First-principles data

Compound; Symmetry; Case; Theory; Remark; Result
BaNiSi; P4/nmm; -; SevenNet-l3i5 (machine-learned potential); -; mean atomic volume 27.9 Å3/atom
W2Cr5V; C2; -; RPA@r2SCAN; -; heat of formation 0.00 eV per atom
Pd8V3Ti; C2/m; -; r2SCAN; -; heat of formation -0.37 eV per atom
ZnMg3Cd2S6; Pm; -; HSE06; doubtful: it includes the strain energy of another functional's geometry; E_mix (ref. CdZn2S3 and CdMg2S3, both R3m) 2.522 meV/atom
B3P2As; Pmm2; Be substituting for B (site 2 of 4), 1 in 12; r2SCAN; -; "lattice parameter a 3.284 Å; lattice constant b 9.823 Å; lattice parameter c 4.665 Å; mean dopant–neighbour distance over the 4 closest atoms 2.083 Å; atomic volume change ΔΩ/Ω_0 1.988 %"
Al3IrMg2; R-3m; silver substitutional on iridium, 1 of 8 replaced; MS-B86bl; doubtful: it includes the strain energy of another functional's geometry; substitutional energy 1.76 eV
LaCuO3; P21/c; neutral O vacancy (site 3 of 3), 40-atom cell; r2SCAN; -; "calculated width of the largest electronic gap close to E_F 0.477 eV; calculated HOMO-LUMO gap 0.424 eV"
In3Zr (100) surface; I4/mmm; 8.4 Å thick film; LDA; -; average DOS within approximately ±0.2 eV of the Fermi level 0.811 states/eV per atom
orthorhombic CuSrO2; -; arsenic substitutional on oxygen (3-fold site), 1 of 16 replaced; PBEsol; -; average DOS within approximately ±0.4 eV of the Fermi level 0.241 states/eV per atom
PbCa2I6; P-31m; neutral iodine vacancy defect, 27-atom supercell; HSE06+D3(BJ); -; "calculated width of the largest electronic gap close to E_F 2.000 eV; calculated HOMO-LUMO gap 1.345 eV; net spin magnetic moment per cell 1 μ_B; maximum atom-resolved spin moment 0.352 μ_B"
Nb2TiC2; C2/c; -; PBEsol; -; average DOS within approximately ±0.4 eV of the Fermi level 0.512 states/eV per atom
Zn2CaSr3 (110) surface; P4mm; 10.9 Å thick film; SOGGA; doubtful: it includes the strain energy of another functional's geometry; surface energy γ 0.54 J/m²
Ba3Sr3S2Te2Se2; P2/m; -; SevenNet-0 (machine-learned potential); -; bulk elastic modulus 37 GPa
TiCuCsSe3; P21/m; -; r2SCAN; -; heat of formation -1.17 eV per atom
Bi2Sb4Se4Te5; P1; -; LDA; -; calculated HOMO-LUMO gap 0.176 eV
IrCrTi2 (110) surface; Fm-3m; 4.3 Å thick film; r2SCAN; -; surface energy γ 2.11 J/m²
TlKSe3; Cmc21; tin substitutional on thallium, 1 of 8 replaced; r2SCAN; -; "calculated width of the largest electronic gap close to E_F 0.413 eV; calculated HOMO-LUMO gap 0.000 eV"
Ta2ZrK3O9; P-3m1; neutral potassium vacancy defect (site 2 of 2), 45-atom supercell; r2SCAN; -; "average outward displacement of the defect's nearest neighbors 0.043 Å; displacement d_max of the most displaced host atom 0.048 Å"
Zn4Cu4Hf (100) surface; I4/mmm; 12.6 Å thick film; HSE06; -; average DOS within approximately ±0.2 eV of the Fermi level 0.294 states/eV per atom
GaAlSb2; Pmn21; (100) surface, 17.3 Å film; LAK; doubtful: it includes the strain energy of another functional's geometry; surface energy γ 0.55 J/m²
AlGeO3; P-31m; -; r2SCAN; -; calculated E_gap 4.03 eV
Ni3Pd; R-3m; -; r2SCAN; without LO-TO splitting; highest phonon wavenumber at q = 0 (without LO–TO splitting) 284 cm⁻¹
Sn4AuPd6Cu (10-10) surface; P-3m1; 11.7 Å thick film; MACE-MPA-0 (machine-learned potential); -; surface energy γ 0.82 J/m²
stannite SnCdCu2Se4; I-42m; manganese substitutional on copper, 25% Mn-doped; PBEsol+SOC; doubtful: the moment doesn't fit the electron count, so bands are partly filled on this k-mesh; "net spin magnetic moment per cell 4.39 μ_B; maximum atom-resolved spin moment 4.080 μ_B; magnitude of the largest atomic orbital magnetic moment 0.026 μ_B"
Cs2FeF4; I4/mmm; -; HSE06; -; calculated E_gap 3.52 eV
Ba4Ir2AlGa; Pm; -; PBEsol; -; "average DOS within approximately ±0.4 eV of the Fermi level 0.927 states/eV per atom; E_mix (ref. Ba2IrAl and Ba2IrGa, both R3m) -0.785 meV/atom"
LaSrSi3 (100) surface; Cmcm; 9.0 Å thick film; PBEsol; -; calculated E_gap 0.00 eV
ScMg7; I4/mmm; neutral scandium vacancy defect, 72-atom supercell; PBEsol; -; average DOS within approximately ±0.4 eV of the Fermi level 0.560 states/eV per atom
IrBa2O4; I4/mmm; -; r2SCAN; -; average DOS within approximately ±0.2 eV of the Fermi level 0.504 states/eV per atom
In3Se2S2 (110) surface; C2/m; 7.4 Å thick film; HSE06; doubtful: it includes the strain energy of another functional's geometry; surface energy γ 0.43 J/m²
LaOH (110) surface; F-43m; 11.9 Å thick film; vdW-DF-cx; -; ionization potential 4.49 eV
NiCuTl2F6; P4/mmm; -; PBEsol; "not the ground state; doubtful"; "average DOS within approximately ±0.4 eV of the Fermi level 0.384 states/eV per atom; spin polarisation near the Fermi level -16.47 %; maximum atom-resolved spin moment 1.582 μ_B"